Calculated properties

[HSE06 on r2SCAN geometries] a-InGaZnO4 (cooling rate 3 K/ps), In atom (neighbours O at 2.12, 2.13, 2.14, 2.15, 2.27 and 2.32 Å; nearest metal Ga at 3.18 Å; 4.86 Å from the defect) at an O vacancy (charge +1; the missing O was bonded to 2 In and 1 Zn; nearest metals Zn at 1.9 Å, In at 2.0 Å, In at 2.0 Å, Ga at 3.3 Å and Zn at 3.6 Å) (remark: a learned potential made the glass; this form is never the stable one in HSE06): net s spin on the atom (in its PAW sphere) = 0.005 electrons, net p spin on the atom (in its PAW sphere) = 0.004 electrons, net d spin on the atom (in its PAW sphere) = 0.002 electrons